DFT results

When a V_O–F pair near the monoclinic HfO2(001)/amorphous SiO2 heterointerface (1.5 Å into the monoclinic HfO2 from interface 1) is calculated with HISS (remark: one site in one model; a metastable level in HSE06; the same calculation in HSE06 missed its lab check), the Et − EV (+1/0, m-HfO2) is 5.82 eV and the Et − EV (0/-1, m-HfO2) is 5.46 eV.